Calculated properties

According to HSE06 ΔSCF on r²SCAN+rVV10 geometries, a C atom (in C6H18N3Zr; bonded to 3 H and N; one of 6 alike) of the adsorbed product of the step O-H* + Zr(NMe2)4 → O-Zr(NMe2)3* + HNMe2 on hydroxylated (-111) face of monoclinic-phase HfO2 bearing 2.3 terminal and 2.3 bridging OH groups per square nanometer (0.76 nm⁻² coverage) (remark: not checked against measurements; the product may have lower forms) has a core-level C 1s binding-energy shift (relative to C bonded to 3 H and N in gaseous Zr(NMe2)4, a mean over 8 such atoms) of -0.18 eV.
According to RPBE ΔSCF on r²SCAN+rVV10 geometries, a C atom (in C14H18Ru; bonded to 2 H and 2 C; one of 2 alike) of reacted Ru(EtCp)2 (rearranged) on Ru(0001) (clean surface) (0.99 nm⁻² coverage) (remark: not checked against measurements; other products may be lower; the hole is probably overscreened in this small cell; a charge-transfer final state, so the main line may lie higher) has a core-level C 1s binding-energy shift (relative to C bonded to 2 H and 2 C in gaseous Ru(EtCp)2, after adding the adsorbate-free surface's work function) of 0.15 eV.
At the PBEsol ΔSCF on r²SCAN+rVV10 geometries level, a C atom (in C5HF6O2; bonded to O and 2 C; one of 2 alike) of reacted hexafluoroacetylacetone (enol) (split into C5HF6O2 (on Zr) and H (on O)) on bare (-111) surface of monoclinic ZrO2 (0.75 nm⁻² coverage) (remark: not checked against measurements; other products may be lower; less sure, as electrons probably drifted into a level that the hole pulls down) shows a core-level C 1s binding-energy shift (relative to C bonded to O and 2 C in gaseous Hhfac, a mean over 2 such atoms) of -1.52 eV.
According to HSE06 ΔSCF on r²SCAN+rVV10 geometries, a C atom (in C4H13N2OSn; bonded to 3 H and N; one of 4 alike) of the adsorbed product of the step O-Sn(NMe2)3* + H2O → O-Sn(NMe2)2(OH)* + HNMe2 (earlier: Sn(NMe2)4 binds at O-H and loses NMe2 as HNMe2) on hydroxyl-covered wurtzite-type ZnO(0001) bearing 5.6 bridge-bonded OH groups per square nanometer (0.92 nm⁻² coverage) (remark: not checked against measurements; the slab has an unscreened polarization field; the product may have lower forms) has a core-level C 1s binding-energy shift (relative to C bonded to 3 H and N in gaseous Sn(NMe2)4) of -2.26 eV.
At the r²SCAN ΔSCF on r²SCAN+rVV10 geometries level, a C atom (in a molecule with no bond to the surface; bonded to H, 2 C and Ru; one of 5 alike) of intact adsorbed (2,4-dimethylpentadienyl)(ethylcyclopentadienyl)ruthenium on hydroxylated α-Al2O3(0001) surface with 15.3 bridging OH groups per nm² (0.73 nm⁻² coverage) (remark: not checked against measurements) shows a core-level C 1s binding-energy shift (relative to C bonded to H, 2 C and Ru in gaseous Ru(EtCp)(dmpd), a mean over 5 such atoms) of -0.86 eV, an initial-state part of the C 1s shift (relative to C bonded to H, 2 C and Ru in gaseous Ru(EtCp)(dmpd), a mean over 5 such atoms) of -0.24 eV and a final-state (screening) part of the C 1s shift (relative to C bonded to H, 2 C and Ru in gaseous Ru(EtCp)(dmpd), a mean over 5 such atoms) of -0.62 eV.
According to HSE06 ΔSCF on r²SCAN+rVV10 geometries, a C atom (in a molecule with no bond to the surface; bonded to O and 3 C) of intact adsorbed tBuOH on am-SiO2 with a surface OH concentration of 4.1 per nm² (0.69 nm⁻² coverage) (remark: not checked against measurements; one small patch, and a learned potential made the glass; the surface is metastable, as it has a lower form) has a core-level C 1s binding-energy shift (relative to C bonded to O and 3 C in gaseous tBuOH) of 0.13 eV.
At the r²SCAN ΔSCF on r²SCAN+rVV10 geometries level, a C atom (in a molecule with no bond to the surface; bonded to 3 H and Si; one of 6 alike) of intact adsorbed SiMe3(NHSiMe3) on non-crystalline Si3N4 functionalized with NH2 at 4.3 groups/nm² and NH at 4.3 groups/nm² (0.86 nm⁻² coverage) (remark: not checked against measurements; one small patch, and a learned potential made the glass; the surface is metastable, as it has a lower form) shows a core-level C 1s binding-energy shift (relative to C bonded to 3 H and Si in gaseous SiMe3(NHSiMe3)) of -1.32 eV, an initial-state part of the C 1s shift (relative to C bonded to 3 H and Si in gaseous SiMe3(NHSiMe3)) of -0.55 eV and a final-state (screening) part of the C 1s shift (relative to C bonded to 3 H and Si in gaseous SiMe3(NHSiMe3)) of -0.77 eV.
At the PBEsol ΔSCF on r²SCAN+rVV10 geometries level, a C atom (bonded to H and 2 C, and to 3 Mo of the surface) of intact adsorbed RuCp2 on Mo(110) (clean surface) (0.89 nm⁻² coverage) (remark: not checked against measurements; partly dissociated, with a bond stretched by over 18%) shows a core-level C 1s binding-energy shift (relative to C bonded to H, 2 C and Ru in gaseous RuCp2, after adding the adsorbate-free surface's work function) of -0.92 eV.
At the r²SCAN ΔSCF on r²SCAN+rVV10 geometries level, a C atom (in C5H7O2; bonded to 3 H and C; one of 2 alike) of reacted acetylacetone (enol) (split into C5H7O2 (on La) and H (on O)) on hexagonal La2O3(0001) hydroxylated to 10.0 OH groups/nm² (0.83 nm⁻² coverage) (remark: not checked against measurements; one of several forms of this termination; the surface is metastable, as it has a lower form; other products may be lower; a little less sure, as it converged slowly) shows a core-level C 1s binding-energy shift (relative to C bonded to 3 H and C in gaseous Hacac, a mean over 2 such atoms) of -1.90 eV and a final-state (screening) part of the C 1s shift (relative to C bonded to 3 H and C in gaseous Hacac, a mean over 2 such atoms) of -1.18 eV.
According to PBEsol ΔSCF on r²SCAN+rVV10 geometries, a C atom (in C5H13AlO; bonded to 3 H and C; one of 2 alike) of reacted AlMe2(OiPr) (turned into C5H14AlO2 (with OH from the slab, on Si)) on (100) surface of Si0.5Ge0.5 with each dimer capped by OH at silicon and H at germanium, the groups alternating sides along the row (0.82 nm⁻² coverage) (remark: not checked against measurements; one random arrangement of the alloy; other products may be lower) has a core-level C 1s binding-energy shift (relative to C bonded to 3 H and C in gaseous AlMe2(OiPr)) of -1.43 eV.
According to RPBE ΔSCF on r²SCAN+rVV10 geometries, a C atom (in C6H16NSi; bonded to 3 H and C; one of 4 alike) of reacted SiH3(NiPr2) (split into C6H16NSi (on Cu) and H (on Cu)) on Cu(100) (clean surface) (0.99 nm⁻² coverage) (remark: not checked against measurements; other products may be lower; the hole is probably overscreened in this small cell; a charge-transfer final state, so the main line may lie higher) has a core-level C 1s binding-energy shift (relative to C bonded to 3 H and C in gaseous SiH3(NiPr2), after adding the adsorbate-free surface's work function) of -0.79 eV.
At the PBEsol ΔSCF on r²SCAN+rVV10 geometries level, a C atom (bonded to H, 2 C and Co; one of 5 alike) of intact adsorbed CoCp2 on NiSi(010) (clean surface, Pnma indexing, b = shortest axis) (0.89 nm⁻² coverage) (remark: not checked against measurements; the thin slab distorts; the surface is metastable, as it has a lower form; partly dissociated, with a bond stretched by over 18%; a bond of the surface opens) shows a core-level C 1s binding-energy shift (relative to C bonded to 4 H in gaseous CH4, after adding the adsorbate-free surface's work function) of -1.43 eV.
At the r²SCAN ΔSCF on r²SCAN+rVV10 geometries level, a C atom (bonded to 2 H, O and C) of intact adsorbed BuOH on hydroxylated anatase TiO2(001), with 4.7 terminal OH per nm² (coverage 0.78 per nm²) (remark: not checked against measurements; the real surface's full reconstruction is left out) shows a core-level C 1s binding-energy shift (relative to C bonded to 2 H, O and C in gaseous BuOH) of 0.00 eV, an initial-state part of the C 1s shift (relative to C bonded to 2 H, O and C in gaseous BuOH) of 1.24 eV and a final-state (screening) part of the C 1s shift (relative to C bonded to 2 H, O and C in gaseous BuOH) of -1.24 eV.
At the HSE06 ΔSCF on r²SCAN+rVV10 geometries level, a C atom (in C4F5; bonded to F and 2 C, and to Ga of the surface) of reacted hexafluorobutadiene (split into F (on Ga) and C4F5 (on Ga and O)) on pristine β-Ga2O3(010) (0.73 nm⁻² coverage) (remark: not checked against measurements; the surface is metastable, as it has a lower form; other products may be lower) shows a core-level C 1s binding-energy shift (relative to C bonded to 2 C and F in gaseous C4F6) of -1.66 eV.
At the HSE06 ΔSCF on r²SCAN+rVV10 geometries level, a C atom (in C5H8InO3; bonded to O and 2 C; one of 2 alike) of the adsorbed product of the step O-In(acac)2* + H2O → O-In(OH)(acac)* + Hacac (earlier: In(acac)3 binds at O-H and loses acac as Hacac) on am-InGaZnO4 with a surface OH concentration of 6.9 per nm² (0.86 nm⁻² coverage) (remark: not checked against measurements; one small patch, and a learned potential made the glass; the surface is metastable, as it has a lower form; the product may have lower forms) shows a core-level C 1s binding-energy shift (relative to C bonded to O and 2 C in gaseous In(acac)3) of -0.60 eV.
At the r²SCAN ΔSCF on HSE06 geometries level, a C atom (bonded to 4 Si at 1.81 to 1.87 Å; 2.8 Å from the defect's centre; 1.5 Å into the 4H-SiC from the interface at the Si face (0001) of 4H-SiC) at interstitial H (charge -1; 0.7 Å into the amorphous SiO2 from the interface at the Si face (0001) of 4H-SiC) in a stack of SiO2 (nitrided) on SiC (4H polytype, polar planes) (remark: atoms' shifts narrowly missed their lab check; one small model of the interface) shows a core-level C 1s binding-energy shift (relative to the same atom without the defect) of 0.32 eV.